Hf2FeNi9 [P4/mmm]; MACE-MPA-0 (machine-learned potential); elastic stiffness constant C<sub>44</sub> 113.2 GPa; isotropic Poisson ratio (VRH) 0.287; longitudinal wave speed c<sub>L</sub> in a polycrystal 5.451 km/s; isotropic aggregate V<sub>S</sub> 2.980 km/s; Debye temperature (elastic) 427.5 K
CuHSe [Ama2, #40]; B3PW91; energy at which optical absorption first reaches 10 per micrometre 3.089 eV; reflectance at 589 nm 26.13 %; refractive index at a wavelength of 589 nm 3.091; imaginary refractive index (589 nm) 0.040; refractive index at a wavelength of 193 nm 2.295; imaginary refractive index (193 nm) 1.462